formula; symmetry; theory; reflectivity at 450 nm [%]; reflectivity at 550 nm [%]; reflectivity at 633 nm [%]; reflectivity at 650 nm [%]
orthorhombic W2B3; Imm2, no. 44; r²SCAN; 42; 53; 56; 56